Simulation summary

Task: estimate the DFT (PBEsol) result for rhombohedral Co₃PdSi₄ (R3, no. 146) (16 GPa).
Answer: a-axis lattice constant 6.192 Å, c-axis length 7.722 Å, density 7.685 g/cc, average nearest-neighbor distance 2.292 Å, minimum first-shell distance around Co 2.281 Å and distance from cobalt to the furthest atom in its first coordination sphere 2.736 Å

Task: estimate the PBE+D3(BJ) result for tellurium-I.
Answer: a-axis lattice constant 4.301 Å, c-axis length 5.950 Å, density 6.670 g/cc, average nearest-neighbor distance 2.908 Å, minimum first-shell distance around Te 2.908 Å and distance from tellurium to the furthest atom in its first coordination sphere 2.908 Å
Measurements on Te (P3121) find a = 4.45, c = 5.88 Å (A8) and a density of 6.24 g/cm³ (hexagonal-rhombohedral, 293 K).

Task: estimate the PBE+D3(BJ) result for monoclinic MoReTe₄ (Cm, no. 8).
Answer: a-axis lattice constant 14.22 Å, b 3.397 Å, c-axis length 6.165 Å, density 8.971 g/cc, average nearest-neighbor distance 2.690 Å and angle β between the conventional lattice vectors a and c 99.84 degrees

Q: What does DFT (PBEsol) give for cubic CoFeMn₂ (Fm3̄m, no. 225)?
A: The a-axis lattice constant is 5.578 Å, the density is 8.600 g/cc and the average nearest-neighbor distance is 2.415 Å.